Simulation summary

The band of the antisymmetric deformation of CH3 bonded to C (mixed with the scissor of CH2 bonded to C and N; 13 modes per cell) at the reacting site after the step O-H* + Hf(NEt2)4 → O-Hf(NEt2)3* + HNEt2 on α-cristobalite SiO2(101) with 4.9 single silanols per nm² (1.6 nm² cell) was studied in rev-vdW-DF2 (remark: such values missed their lab check in r2SCAN+rVV10; the product may have lower forms), where its intensity-weighted average harmonic wavenumber equals 1438 cm-1. The Co(Ge) defect in rutile GeO2 (charge 0, spin 1/2, about D2h symmetry, nucleus: O with 3 Ge at 1.86 to 1.91 Å, 3.46 Å from the atom with the most spin, mean of 4 alike) was studied in r2SCAN on HSE06 geometries, where its ¹⁷O quadrupole coupling constant equals 7.71 MHz and its net unpaired spin inside the atomic Voronoi polyhedron equals 0.001 electrons.